Relaxed structures from a DFT study of interstitial B near the interface of amorphous Al2O3 on amorphous InGa3Zn2O8

They can include metastable forms and reference structures, such as a clean host or a free molecule. Learned potentials proposed many of the starting structures, and made any amorphous part.

A periodic cell (Al52BGa30In10O158Zn20, charge +3), relaxed in r2SCAN:
271
Lattice="11 0 0 0 11 0 0 0 25.3497" pbc="T T T"
O 10.743 2.436 0
O 7.957 9.361 0.194
Ga 5.359 5.6 0.276
O 0.234 9.857 0.292
In 2.671 4.051 0.41
Zn 3.437 0.762 0.664
Zn 7.513 0.178 0.752
O 5.926 7.271 0.925
O 5.457 3.015 1.089
O 3.726 5.665 1.1
Ga 3.18 7.511 1.103
Ga 9.584 9.055 1.065
O 1.358 7.608 1.175
In 10.763 6.171 1.403
O 2.575 2.46 1.738
O 8.541 6.017 1.693
O 3.235 10.131 1.66
O 7.987 3.755 1.792
O 0.289 0.835 1.862
Zn 0.463 2.728 1.856
Zn 1.369 10.129 1.945
B 7.644 5.114 2.07
O 6.273 0.397 2.189
O 8.958 10.573 2.186
Ga 6.197 2.204 2.529
O 10.016 7.906 2.503
O 6.374 5.397 2.641
O 0.089 4.414 2.7
O 4.05 7.9 2.674
Ga 5.821 7.303 2.937
O 7.359 8.152 3.314
Ga 10.207 0.323 3.361
Ga 3.876 9.877 3.386
Ga 2.959 2.12 3.541
Zn 9.147 3.666 3.558
In 7.267 10.173 3.6
O 0.492 9.935 3.73
O 4.765 2.587 3.795
O 7.444 2.43 3.886
Zn 5.014 4.629 3.881
O 1.168 6.715 3.852
Zn 8.672 6.944 3.91
O 2.931 0.399 4.043
Ga 0.074 8.157 4.022
Ga 1.282 4.829 4.154
O 10.068 1.988 4.275
Zn 3.061 7.074 4.305
O 5.403 9.854 4.393
O 3.219 5.116 4.483
O 1.774 2.96 4.606
O 8.748 5.207 4.614
O 5.151 7.162 4.906
O 2.993 8.926 4.939
O 8.856 10.764 4.908
Zn 1.788 10.46 5.223
Ga 8.349 1.572 5.264
Ga 5.525 2.43 5.541
O 9.945 7.905 5.457
O 5.978 4.227 5.609
O 0.608 4.714 5.906
Ga 4.678 8.836 5.887
O 6.682 1.087 6.033
Zn 10.756 2.932 5.997
Zn 4.872 5.915 6.313
In 7.821 4.883 6.514
O 8.838 2.805 6.584
In 2.502 3.833 6.571
O 4.084 2.396 6.697
Zn 10.788 6.323 6.683
In 9.22 9.552 6.696
O 0.607 10.246 6.676
O 4.559 10.444 6.928
O 7.155 9.169 7.09
O 1.47 7.049 7.35
Ga 6.33 10.783 7.366
O 1.013 2.438 7.485
O 9.293 5.739 7.625
O 6.33 6.084 7.58
O 3.741 5.102 7.668
O 4.285 8.04 7.68
Zn 1.476 0.544 7.849
Ga 0.959 8.702 7.775
O 8.956 0.189 8.119
Ga 4.494 1.909 8.426
O 10.198 8.674 8.371
In 8.103 2.149 8.551
Ga 3.905 9.789 8.604
O 6.181 1.16 8.653
Zn 2.969 6.698 8.681
In 6.248 7.84 8.742
O 7.181 4.021 8.771
O 3.208 0.725 8.873
Ga 5.46 4.849 8.853
O 2.086 9.538 8.893
Ga 0.434 2.748 9.269
Zn 8.878 5.09 9.375
O 5.565 9.725 9.515
O 9.695 3.204 9.567
O 4.569 3.308 9.612
O 0.327 0.869 9.726
O 1.687 3.988 9.791
O 4.886 6.31 9.9
O 7.833 7.314 9.945
Ga 9.565 7.875 9.889
Ga 9.651 10.954 9.853
Zn 2.028 0.066 10.397
O 10.103 6.236 10.486
Zn 6.324 0.226 10.552
O 8.24 1.016 10.563
O 2.143 6.956 10.556
Ga 3.156 3.356 10.792
O 9.873 9.451 10.942
In 0.842 5.413 11.204
O 3.111 9.788 11.294
O 2.504 1.773 11.476
In 9.214 2.594 11.707
Zn 7.924 6.332 11.733
Ga 4.498 6.367 11.723
Ga 2.251 8.3 11.856
O 5.351 1.041 12.008
O 0.07 3.537 12.031
O 3.58 4.688 12.002
O 8.212 4.446 12.073
O 6.134 6.914 12.357
Zn 3.752 0.139 12.537
Ga 1.114 1.567 12.741
O 10.337 1.05 12.778
Ga 9.914 9.102 12.817
O 3.531 7.452 12.932
O 8.547 7.851 12.943
O 0.692 8.342 12.97
O 0.732 5.655 13.3
O 2.011 0.061 13.432
Ga 6.213 1.882 13.362
Ga 6.777 8.253 13.494
O 8.061 2.112 13.592
O 6.013 3.69 13.627
Zn 4.123 4.134 13.742
O 6.575 10.045 13.717
Al 0.199 4.071 13.811
Al 7.854 4.099 13.782
O 1.402 2.788 14.027
Al 0.766 7.087 14.27
O 9.738 10.03 14.398
O 9.574 4.024 14.54
Ga 9.483 0.937 14.552
O 7.538 5.609 14.749
Al 3.786 7.497 14.757
O 4.235 5.704 14.987
O 5.792 7.617 15.04
O 3.405 9.299 15.045
O 5.545 1.371 15.067
Al 2.046 10.482 15.069
O 2.148 6.829 15.281
O 10.384 7.305 15.31
Al 6.508 10.853 15.255
O 3.336 3.437 15.495
Al 5.914 5.788 15.573
Al 8.82 6.51 15.673
Al 1.541 2.503 15.797
Al 2.577 5.137 15.85
O 8.097 0.37 15.875
O 10.595 1.895 15.863
O 0.864 4.29 15.877
Al 9.984 9.02 15.916
O 2.362 0.937 16.013
O 8.298 8.225 16.031
O 0.729 9.682 15.985
Al 4.848 2.704 16.126
Al 9.91 3.577 16.329
O 5.888 4.128 16.436
O 5.783 9.829 16.468
Al 6.62 8.226 16.665
Al 4.119 9.369 16.675
O 8.201 2.879 16.911
O 9.092 5.201 16.889
O 4.167 7.668 17.027
O 6.773 6.378 17.127
Al 7.417 4.429 17.292
Al 8.066 1.219 17.429
O 4.417 1.962 17.63
O 2.674 5.295 17.608
Al 1.249 9.652 17.699
O 3.014 10.203 17.654
O 1.651 2.554 17.753
Al 2.796 1.035 17.881
O 10.246 9.132 18.026
Al 2.956 6.987 18.107
O 1.496 7.979 18.137
O 10.442 3.482 18.166
O 6.637 0.644 18.325
Al 1.283 4.322 18.323
O 6.929 8.573 18.395
O 9.433 0.796 18.474
Al 0.013 1.785 18.494
O 1.004 0.2 18.56
O 0.248 5.763 18.602
Al 7.351 6.878 18.845
Al 10.849 7.492 18.823
Al 9.581 5.067 18.877
O 7.649 4.765 19.027
O 9.098 6.881 19.05
Al 5.229 1.589 19.179
Al 6.467 10.09 19.306
Al 9.489 10.209 19.315
O 3.513 0.964 19.644
O 3.489 6.819 19.777
O 4.886 9.352 19.791
O 6.044 6.439 19.985
O 6.015 2.972 20.116
O 1.894 4.2 20.103
O 0.504 1.854 20.228
O 7.988 9.977 20.248
Al 1.045 0.118 20.449
Al 6.347 4.73 20.402
O 5.806 0.523 20.64
O 9.965 4.711 20.612
O 0.284 7.667 20.554
Al 4.966 7.768 20.647
O 2.234 9.742 20.613
O 10.493 10.289 20.728
Al 3.879 10.536 20.667
Al 2.947 5.483 20.783
Al 1.178 3.036 21.279
Al 0.018 6.065 21.295
O 4.42 4.714 21.437
Al 6.616 1.907 21.459
Al 1.823 8.157 21.514
O 6.307 8.293 21.806
O 7.351 4.878 21.928
O 1.736 6.196 21.861
Al 7.617 9.409 21.89
O 3.657 8.024 21.959
O 8.284 2.292 22.079
O 2.638 2.473 22.236
Al 9.152 4.248 22.162
O 1.044 0.317 22.266
Al 4.12 3.386 22.532
Al 10.668 10.088 22.53
O 3.916 10.912 22.509
O 0.083 3.564 22.564
O 9.884 6.094 22.63
O 9.148 8.976 22.682
O 5.602 2.438 22.83
O 7.109 10.925 22.911
Al 2.462 0.85 23.045
O 0.841 8.742 23.05
Al 6.708 5.774 23.291
Al 8.43 1.106 23.397
Al 5.376 10.758 23.534
Al 9.342 7.438 23.551
Al 4.268 7.925 23.565
O 9.948 0.313 23.817
O 5.117 6.381 23.84
O 7.676 7.048 24.042
O 9.159 4.181 24.069
O 5.437 9.122 24.239
O 3.999 3.592 24.299
Al 10.876 3.802 24.266
O 1.942 0.857 24.724
Al 5.5 2.567 24.712
O 6.562 4.498 24.666
O 2.909 8.075 24.688
Al 1.027 8.345 24.818
O 4.996 0.852 24.856
O 7.617 1.785 24.886
Al 6.752 8.213 25.044
O 10.27 7.594 25.063
Al 0.186 0.695 25.214
Ga 8.069 3.542 25.325
O 0.841 4.897 25.263

A periodic cell (Al52BGa30In10O158Zn20, charge +2, net moment 1 μB), relaxed in r2SCAN:
271
Lattice="11 0 0 0 11 0 0 0 25.3497" pbc="T T T"
Ga 8.434 3.843 0.029
O 9.235 5.626 0.207
O 7.863 9.357 0.218
O 0.16 9.979 0.375
In 2.483 3.83 0.452
Zn 7.48 0.239 0.73
Zn 3.677 0.612 0.702
Ga 5.54 5.15 0.943
Ga 9.565 9.099 0.941
O 6 7.069 0.972
Ga 3.283 7.334 0.959
O 1.484 7.798 0.958
O 3.7 5.505 1.075
O 5.698 3.173 1.192
In 0.141 6.217 1.19
O 2.955 2.184 1.643
O 3.143 10.03 1.614
O 0.129 1.127 1.737
O 8.849 3.47 1.734
O 6.124 0.35 2.131
Zn 1.38 10.567 2.107
O 8.852 10.571 2.15
O 9.925 7.738 2.205
O 0.768 4.458 2.313
Zn 10.591 2.92 2.364
Ga 5.929 2.086 2.617
O 4.015 7.825 2.63
O 6.071 5.32 2.822
Ga 5.76 7.207 2.997
Zn 7.9 4.304 3.203
Ga 10.046 0.333 3.32
O 7.298 8.116 3.334
Ga 3.777 9.762 3.329
Ga 2.784 2.049 3.461
O 0.285 9.924 3.636
In 7.157 10.15 3.556
O 1.096 6.763 3.698
O 7.237 2.54 3.819
Ga 10.87 8.105 3.767
O 2.63 0.287 3.855
O 4.579 2.51 3.89
Zn 4.79 4.58 4.024
Ga 1.285 4.86 4.059
O 10.014 2.005 4.168
Zn 2.96 7.105 4.267
Zn 8.402 7.101 4.428
O 5.279 9.91 4.366
O 1.7 2.966 4.561
O 3.096 5.185 4.689
O 8.526 5.284 4.684
O 2.907 8.922 4.926
O 8.719 10.851 4.854
O 5.082 7.223 4.967
Ga 8.26 1.716 5.124
Zn 1.601 10.358 5.16
O 9.89 7.987 5.37
Ga 5.36 2.414 5.624
O 5.83 4.198 5.714
O 0.493 4.764 5.771
Zn 10.669 2.979 5.852
Ga 4.592 8.867 5.883
O 6.619 1.137 5.991
Zn 4.767 5.975 6.368
O 8.764 2.838 6.532
In 2.391 3.902 6.559
In 7.699 4.85 6.596
O 3.907 2.381 6.748
Zn 10.724 6.325 6.659
In 9.177 9.664 6.66
O 0.529 10.276 6.695
O 4.495 10.461 6.927
O 7.109 9.205 7.081
Ga 6.277 10.823 7.305
O 0.891 2.505 7.437
O 1.384 7.054 7.36
O 9.21 5.798 7.611
O 6.246 6.113 7.614
O 3.658 5.114 7.728
O 4.206 8.06 7.692
Zn 1.431 0.633 7.765
Ga 0.885 8.72 7.78
O 8.889 0.233 8.121
O 10.108 8.688 8.324
Ga 4.397 1.917 8.46
In 8.03 2.166 8.512
O 6.096 1.165 8.635
Ga 3.836 9.796 8.608
Zn 2.897 6.733 8.691
O 7.106 4.035 8.762
In 6.18 7.875 8.753
O 3.105 0.716 8.868
Ga 5.366 4.862 8.877
O 2.027 9.481 8.935
Ga 0.347 2.763 9.232
Zn 8.831 5.117 9.362
O 9.613 3.235 9.559
O 5.468 9.726 9.563
O 0.249 0.896 9.72
O 4.513 3.297 9.665
O 1.628 3.958 9.809
Ga 9.491 7.879 9.833
Ga 9.571 10.991 9.849
O 4.854 6.325 9.94
O 7.763 7.318 9.961
Zn 1.918 0.04 10.363
Zn 6.244 0.251 10.547
O 10.066 6.263 10.464
O 8.159 1.046 10.574
O 2.162 6.93 10.601
Ga 3.086 3.336 10.832
O 9.796 9.46 10.903
In 0.786 5.407 11.174
O 3.026 9.822 11.323
O 2.45 1.737 11.512
In 9.137 2.633 11.692
Zn 7.802 6.346 11.727
Ga 4.389 6.384 11.737
Ga 2.204 8.317 11.86
O 10.983 3.563 12.038
O 3.526 4.677 12.035
O 5.295 1.032 12.061
O 8.111 4.468 12.103
O 6.03 6.92 12.413
Zn 3.651 0.171 12.556
Ga 9.832 9.091 12.744
O 10.26 1.094 12.79
Ga 1.051 1.527 12.762
O 0.615 8.337 12.925
O 3.452 7.471 12.991
O 8.455 7.863 12.951
O 0.77 5.628 13.266
Ga 6.154 1.874 13.411
O 1.912 0.026 13.502
Ga 6.689 8.263 13.522
O 8.004 2.139 13.633
O 5.945 3.681 13.714
Al 0.167 4.073 13.807
Al 7.789 4.107 13.813
Zn 4.064 4.159 13.777
O 6.525 10.047 13.81
O 1.373 2.776 14.015
Al 0.745 7.07 14.192
O 9.691 10.059 14.315
O 9.526 4.089 14.541
Ga 9.424 0.988 14.551
O 7.47 5.597 14.819
Al 3.715 7.512 14.824
O 4.167 5.718 15.048
O 5.508 1.378 15.139
O 5.772 7.624 15.117
O 3.354 9.316 15.102
Al 1.963 10.456 15.147
O 10.325 7.289 15.172
O 2.059 6.856 15.298
Al 6.463 10.864 15.339
O 3.272 3.455 15.55
Al 5.849 5.8 15.644
Al 8.807 6.488 15.653
Al 9.938 8.99 15.712
Al 1.501 2.521 15.793
O 0.782 4.317 15.789
O 8.081 0.388 15.909
O 10.556 1.949 15.879
Al 2.469 5.16 15.861
O 2.28 0.933 16.046
O 8.323 8.221 16.079
O 0.607 9.636 16.083
Al 4.799 2.725 16.171
Al 9.922 3.668 16.33
O 5.84 4.142 16.527
O 5.752 9.817 16.562
Al 6.643 8.229 16.722
Al 4.071 9.361 16.737
O 8.221 2.946 16.932
O 9.11 5.271 16.931
O 4.05 7.646 17.01
O 6.745 6.389 17.199
Al 7.412 4.478 17.328
Al 8.067 1.283 17.445
O 4.348 1.923 17.647
O 2.47 5.359 17.619
O 1.628 2.602 17.748
O 2.894 10.149 17.674
Al 1.102 9.594 17.832
Al 2.714 1.002 17.885
O 10.497 3.622 18.214
Al 2.905 6.996 18.163
O 6.638 0.689 18.334
O 1.415 7.921 18.386
O 10.312 9.162 18.413
O 9.447 0.927 18.499
Al 0.03 1.868 18.505
Al 1.329 4.314 18.533
O 6.986 8.557 18.454
O 0.985 0.256 18.562
Al 7.379 6.854 18.916
O 7.619 4.763 19.078
Al 9.548 5.019 19.092
Al 5.176 1.593 19.184
O 9.126 6.82 19.179
Al 10.8 7.543 19.241
Al 6.485 10.101 19.302
O 0.329 5.707 19.371
Al 9.53 10.391 19.423
O 3.417 0.947 19.682
O 3.676 6.775 19.714
O 4.862 9.359 19.665
O 5.986 2.931 20.146
O 2.294 4.11 20.074
O 6.143 6.462 20.127
O 0.65 1.987 20.204
O 8.007 10.127 20.251
Al 1.167 0.233 20.431
Al 6.265 4.712 20.508
O 5.716 0.472 20.607
Al 5.049 7.831 20.614
O 2.232 9.765 20.647
Al 3.931 10.513 20.681
O 9.748 4.476 20.776
Al 3.135 5.513 20.797
O 10.537 10.611 20.801
O 0.104 7.84 20.999
Al 1.627 2.941 21.246
Al 0.19 5.566 21.398
Al 6.568 1.786 21.463
O 4.548 4.711 21.524
Al 1.891 8.187 21.536
O 1.871 6.321 21.698
O 6.332 8.539 21.735
O 8.264 2.179 21.916
O 3.728 8.111 21.888
Al 7.702 9.556 21.908
O 7.278 4.805 22.043
Al 8.818 3.893 22.086
O 1.183 0.514 22.26
O 2.938 2.362 22.311
O 0.748 4.005 22.297
O 4.039 10.834 22.538
O 9.284 9.231 22.612
Al 10.719 10.458 22.563
Al 4.278 3.423 22.713
O 10.158 6.118 22.765
Al 10.363 7.834 22.819
O 7.173 0.062 22.889
O 5.751 2.459 22.877
Al 2.634 0.768 23.13
O 0.869 8.906 23.167
Al 6.704 5.698 23.448
Al 8.466 1.3 23.475
Al 4.446 7.994 23.462
Al 5.502 10.768 23.571
O 5.247 6.503 23.709
O 9.436 3.58 23.771
O 10.03 0.567 23.87
Al 0.219 3.924 23.955
O 7.811 6.945 24.14
O 5.587 9.148 24.237
O 4.138 3.531 24.455
O 3.176 8.241 24.643
O 2.083 0.095 24.699
B 9.062 6.695 24.741
O 0.852 2.498 24.801
Al 5.761 2.615 24.785
O 6.73 4.476 24.782
O 9.982 7.716 24.775
O 5.152 0.885 24.88
O 7.63 1.91 24.931
Al 1.579 9.067 24.924
O 1.029 5.104 24.97
Al 6.725 8.111 25.104
Al 0.363 0.831 25.231

A periodic cell (Al52BGa30In10O158Zn20, charge +1), relaxed in r2SCAN:
271
Lattice="11 0 0 0 11 0 0 0 25.3497" pbc="T T T"
O 7.815 9.27 0.209
O 0.29 9.85 0.311
In 2.448 3.821 0.453
Zn 7.322 0.116 0.716
Zn 3.575 0.583 0.678
O 5.544 7.094 0.712
Ga 9.547 9.085 0.937
Ga 5.846 5.243 1.048
Ga 3.473 7.209 1.026
O 5.871 3.146 1.145
O 1.52 7.64 1.227
O 3.77 5.281 1.307
In 0.066 6.13 1.435
O 9.11 3.647 1.456
O 7.877 5.642 1.468
B 9.063 5.029 1.588
O 0.192 0.979 1.741
O 3.042 2.22 1.697
O 3.269 10.037 1.749
Zn 10.905 2.851 1.839
Zn 1.429 9.605 1.902
O 8.861 10.56 2.126
O 6.106 0.294 2.237
O 1.071 4.296 2.374
O 9.831 7.941 2.436
Ga 5.934 2.057 2.6
O 3.873 7.728 2.813
O 5.787 5.434 3.011
O 7.096 8.07 3.11
Ga 10.197 0.311 3.187
Zn 4.034 4.602 3.191
Zn 8.461 6.763 3.227
Ga 2.77 1.993 3.486
Ga 5.539 7.269 3.492
Ga 3.817 9.825 3.474
O 7.373 2.528 3.649
O 0.413 9.868 3.605
In 7.2 10.057 3.579
O 4.596 2.67 3.822
O 0.874 6.663 3.836
Zn 7.184 4.405 3.937
Ga 10.78 8.14 4.028
O 2.918 0.348 4.162
O 10.075 1.848 4.234
Ga 1.203 4.752 4.162
Zn 2.715 7.121 4.407
O 5.34 9.704 4.476
O 1.741 2.883 4.691
O 3.022 5.193 4.714
O 8.495 5.542 4.681
O 8.679 10.763 4.889
Ga 8.319 1.678 5.044
O 2.844 8.919 5.049
Zn 1.588 10.452 5.149
O 4.985 7.222 5.253
Ga 5.366 2.529 5.545
O 6.101 4.202 5.7
O 10.064 8.049 5.68
O 6.578 1.168 5.817
Zn 10.732 2.811 5.865
O 0.461 4.677 5.884
Ga 4.467 8.844 6.065
Zn 4.857 5.672 6.279
O 8.774 2.855 6.473
In 2.389 3.87 6.629
Zn 10.763 6.362 6.639
In 7.864 5.034 6.68
In 9.189 9.69 6.71
O 0.512 10.343 6.672
O 4.017 2.471 6.772
O 4.475 10.492 7.002
O 7.131 9.291 7.186
Ga 6.264 10.895 7.156
O 1.428 7.101 7.388
O 0.959 2.431 7.498
O 6.26 6.146 7.638
O 3.681 5.107 7.732
Ga 0.88 8.768 7.732
Zn 1.542 0.566 7.82
O 9.36 5.83 7.779
O 4.188 8.141 7.885
O 9.025 0.314 8.111
O 6.201 1.192 8.545
Ga 4.517 1.968 8.472
In 8.115 2.204 8.467
O 10.162 8.835 8.464
Zn 2.935 6.742 8.694
O 7.193 4.077 8.808
In 6.207 7.932 8.785
O 2.002 9.709 8.804
Ga 3.88 9.88 8.762
Ga 5.453 4.91 8.913
O 3.227 0.815 8.978
Ga 0.406 2.756 9.271
Zn 8.879 5.099 9.49
O 9.674 3.232 9.575
O 4.606 3.348 9.68
O 5.509 9.752 9.688
O 0.278 0.935 9.837
O 1.667 3.993 9.81
Ga 9.641 10.961 9.841
Ga 9.535 7.913 9.901
O 4.874 6.343 9.966
O 7.796 7.379 9.984
Zn 1.939 0.111 10.411
Zn 6.37 0.257 10.534
O 8.225 1.037 10.557
O 10.053 6.297 10.596
O 2.079 6.992 10.56
Ga 3.147 3.38 10.81
O 9.832 9.489 10.992
In 0.815 5.43 11.216
O 3.044 9.809 11.24
O 2.514 1.802 11.525
In 9.205 2.587 11.705
Ga 4.507 6.387 11.772
Zn 7.936 6.368 11.761
Ga 2.224 8.317 11.865
O 5.356 1.059 12.001
O 0.044 3.559 12.048
O 3.551 4.719 12.029
O 8.207 4.458 12.072
O 6.142 6.915 12.414
Zn 3.737 0.168 12.474
O 10.33 1.064 12.814
Ga 1.108 1.565 12.764
Ga 9.902 9.129 12.845
O 3.53 7.5 12.94
O 8.55 7.864 12.997
O 0.682 8.362 12.994
O 0.725 5.669 13.315
O 2.02 0.056 13.434
Ga 6.208 1.884 13.367
Ga 6.782 8.274 13.528
O 8.054 2.125 13.599
O 6.009 3.697 13.626
Zn 4.123 4.138 13.748
O 6.588 10.068 13.738
Al 0.191 4.084 13.829
Al 7.848 4.111 13.782
O 1.394 2.798 14.035
Al 0.758 7.102 14.284
O 9.743 10.043 14.436
Ga 9.479 0.95 14.576
O 9.564 4.03 14.552
O 7.536 5.623 14.753
Al 3.791 7.524 14.778
O 4.238 5.724 14.978
O 5.544 1.383 15.079
O 5.798 7.636 15.063
O 3.43 9.322 15.06
Al 2.066 10.492 15.081
O 2.15 6.851 15.279
O 10.385 7.309 15.334
Al 6.509 10.868 15.278
O 3.34 3.452 15.496
Al 5.914 5.807 15.581
Al 8.813 6.522 15.688
Al 1.543 2.522 15.804
Al 2.58 5.158 15.842
O 8.097 0.393 15.889
O 10.592 1.913 15.877
O 0.871 4.312 15.868
Al 9.999 9.024 15.949
O 2.368 0.96 16.009
O 0.751 9.68 15.992
Al 4.847 2.715 16.137
O 8.305 8.238 16.055
Al 9.884 3.582 16.344
O 5.882 4.142 16.434
O 5.797 9.833 16.486
Al 6.634 8.233 16.704
Al 4.135 9.38 16.701
O 8.183 2.888 16.933
O 9.071 5.203 16.891
O 4.155 7.672 17.016
O 6.762 6.387 17.137
Al 7.398 4.441 17.315
Al 8.061 1.226 17.454
O 4.426 1.971 17.64
O 2.682 5.312 17.594
O 3.01 10.222 17.641
O 1.657 2.575 17.742
Al 1.258 9.657 17.714
Al 2.802 1.048 17.889
O 10.273 9.147 18.031
Al 2.966 6.994 18.121
O 10.439 3.493 18.161
O 1.51 7.99 18.172
O 6.639 0.629 18.325
Al 1.282 4.348 18.303
O 6.933 8.561 18.431
O 1.009 0.22 18.548
O 9.454 0.817 18.466
Al 0.024 1.805 18.485
O 0.236 5.774 18.536
Al 9.574 5.099 18.874
Al 7.346 6.86 18.887
Al 10.857 7.486 18.858
O 7.627 4.801 19.036
O 9.099 6.906 19.025
Al 5.248 1.577 19.192
Al 9.535 10.24 19.319
Al 6.476 10.08 19.355
O 3.523 0.963 19.647
O 4.847 9.36 19.7
O 3.529 6.807 19.769
O 6.056 6.444 20.047
O 6.079 2.935 20.105
O 1.915 4.225 20.055
O 0.526 1.874 20.212
O 8.044 10.035 20.225
Al 1.066 0.141 20.448
Al 6.298 4.712 20.463
O 5.828 0.493 20.635
O 9.919 4.768 20.597
O 0.289 7.605 20.586
Al 4.99 7.811 20.648
O 2.222 9.756 20.576
O 10.528 10.296 20.743
Al 3.886 10.511 20.665
Al 2.994 5.47 20.771
Al 1.273 3.035 21.236
O 4.432 4.594 21.349
Al 0.065 5.993 21.391
Al 6.648 1.874 21.473
Al 1.838 8.162 21.501
O 6.327 8.492 21.677
O 1.811 6.207 21.86
O 3.658 8.148 21.902
Al 7.693 9.478 21.876
O 8.336 2.251 22.035
O 7.357 4.829 21.953
Al 9.126 4.201 22.124
O 2.685 2.458 22.216
O 1.089 0.355 22.252
O 0.216 3.752 22.42
O 3.988 10.938 22.491
Al 4.14 3.388 22.6
Al 10.736 10.107 22.564
O 9.902 6.077 22.704
O 9.19 8.995 22.703
O 5.646 2.447 22.839
O 7.174 10.954 22.902
Al 2.531 0.832 23.033
O 0.917 8.767 23.043
Al 6.666 5.691 23.345
Al 8.519 1.115 23.407
O 5.098 6.33 23.396
Al 4.26 7.819 23.493
Al 5.437 10.718 23.523
Al 9.317 7.437 23.578
O 10.054 0.359 23.859
O 9.263 3.935 23.967
Al 0.038 3.961 24.133
O 7.653 6.998 24.061
O 5.395 9.072 24.19
O 3.952 3.411 24.378
O 2.131 0.582 24.704
Al 5.539 2.607 24.721
O 6.577 4.423 24.663
O 2.938 7.858 24.665
Al 1.103 8.286 24.797
O 5.2 0.818 24.916
O 7.712 1.71 24.902
O 0.997 5.144 25.013
O 10.301 7.67 25.038
O 0.462 2.577 25.143
Al 6.615 8.086 25.05
Al 0.404 0.724 25.243
Ga 8.093 3.474 25.266
